DFT results

compound & space group & system & theory & remark & result \\
\hline
HfZr$_{2}$VN$_{4}$ & Pmm2 & treated as non-magnetic & DFT (LDA) & - & density of states within about 0.4 eV of the Fermi level 0.502 states/eV per atom \\
TaMoSn$_{2}$S$_{8}$ & Pmm2 & under biaxial strain of +1% in the (010) plane, other dimensions fixed & PBE+D3(BJ) & - & density of states within about 0.4 eV of the Fermi level 0.401 states/eV per atom; energy relative to the unstrained cell 1.840 meV/atom; mean in-plane stress, positive in tension 1.502 GPa \\
LuFe$_{6}$Ge$_{3}$Si$_{3}$ & P$\bar{6}$m2 & treated as non-magnetic & AM05 & doubtful & density of states within about 0.4 eV of the Fermi level 1.260 states/eV per atom \\
MnGa$_{6}$ & Cmcm & with the lattice vectors of MnAl$_{6}$ & AM05 & - & density of states within about 0.4 eV of the Fermi level 0.321 states/eV per atom \\
Fe2ScIn3S8 & R-3m & -0.75% biaxial strain in the (0001) plane & DFT-PBE & - & density of states within about 0.4 eV of the Fermi level 0.387 states/eV per atom; spin polarisation near the Fermi level -97.11 %; largest spin moment on one atom 3.257 μB; energy relative to the unstrained cell 1.050 meV/atom; mean in-plane stress, positive in tension -0.991 GPa \\
Ge$_{8}$Si$_{7}$C & Cm & - & DFT-PBEsol & - & density of states within about 0.4 eV of the Fermi level 0.080 states/eV per atom \\
RuCoIrTiSi8 & Pmm2 & on the lattice of RuCoIrNiSi8 & DFT-PBEsol & - & density of states within about 0.4 eV of the Fermi level 0.399 states/eV per atom \\
ScNi$_{6}$AsP$_{3}$ & P$\bar{6}$ & with the lattice vectors of ScRh$_{6}$AsP$_{3}$ & DFT-PBE & - & density of states within about 0.4 eV of the Fermi level 0.708 states/eV per atom \\
Mn$_{4}$Ni$_{3}$Pd & Im$\bar{3}$m & - & DFT-PBE & - & density of states within about 0.4 eV of the Fermi level 0.788 states/eV per atom; largest spin moment on one atom 3.237 μB \\
AuCu5Sn6 & P-3m1 & -0.75% uniaxial strain along [0001] & AM05 & - & density of states within about 0.4 eV of the Fermi level 0.319 states/eV per atom; energy relative to the unstrained cell 0.518 meV/atom; uniaxial stress, positive in tension -1.148 GPa \\
Ta5Ge3 & I4/mcm & - & DFT-PBE & - & density of states within about 0.4 eV of the Fermi level 0.487 states/eV per atom \\
BaSrAu$_{10}$ & P6/mmm & - & DFT-PBEsol & - & density of states within about 0.4 eV of the Fermi level 0.371 states/eV per atom \\
SnPd$_{4}$Te$_{5}$Se$_{5}$ & P3m1 & - & r2SCAN+rVV10 & - & density of states within about 0.4 eV of the Fermi level 0.448 states/eV per atom \\
Cu$_{3}$S$_{2}$Se & P$\bar{6}$m2 & -3% isotropic strain within the (0001) plane & DFT-PBEsol & - & density of states within about 0.4 eV of the Fermi level 0.272 states/eV per atom; energy relative to the unstrained cell 23.71 meV/atom; mean in-plane stress, positive in tension -7.556 GPa \\
TaWSe2Te2 & P3m1 & -0.75% biaxial strain in the (0001) plane & PBE+D3(BJ) & doubtful & density of states within about 0.4 eV of the Fermi level 0.476 states/eV per atom \\
Zr3Hf5Si8 & Pmm2 & at 2 GPa & DFT-r2SCAN & - & density of states within about 0.4 eV of the Fermi level 0.413 states/eV per atom \\
fcc Ni & - & treated as non-magnetic & DFT-PBEsol & doubtful & density of states within about 0.4 eV of the Fermi level 2.118 states/eV per atom \\
SnSSe & Imm2 & on the lattice of MoSSe & DFT-PBE & - & density of states within about 0.4 eV of the Fermi level 0.510 states/eV per atom \\
Li$_{2}$La$_{2}$Ti$_{3}$Se$_{10}$ & I4/mmm & under an applied pressure of 4 GPa & DFT-PBE & - & density of states within about 0.4 eV of the Fermi level 0.191 states/eV per atom \\
MnFe$_{7}$B$_{4}$ & Cmm2 & +2.4% isotropic strain within the (001) plane & revTPSS & - & density of states within about 0.4 eV of the Fermi level 0.724 states/eV per atom; spin polarisation near the Fermi level -13.51 %; largest spin moment on one atom 2.094 μB; energy relative to the unstrained cell 15.40 meV/atom; mean in-plane stress, positive in tension 11.12 GPa \\
Mo3ReS8 & Imm2 & +1.2% uniaxial strain along [100] & GFN1-xTB (tight binding) & doubtful: it relaxed to a cell whose proportions differ from the given one's by over 8% & density of states within about 0.4 eV of the Fermi level 0.225 states/eV per atom; energy relative to the unstrained cell 0.924 meV/atom; uniaxial stress, positive in tension 1.312 GPa \\
WMoAsP & Pmm2 & +3% uniaxial strain along [010] & DFT-PBE & - & density of states within about 0.4 eV of the Fermi level 0.505 states/eV per atom; energy relative to the unstrained cell 11.43 meV/atom; uniaxial stress, positive in tension 7.898 GPa \\
Mo$_{3}$CrN$_{4}$ & C2/m & - & DFT-PBEsol & - & density of states within about 0.4 eV of the Fermi level 0.537 states/eV per atom; largest spin moment on one atom 0.962 μB \\
NiMn & P4/mmm & on the lattice of PtMn & LAK & doubtful: the run may have ended in a false, metastable or unconverged electronic or spin state & density of states within about 0.4 eV of the Fermi level 0.573 states/eV per atom; largest spin moment on one atom 4.053 μB \\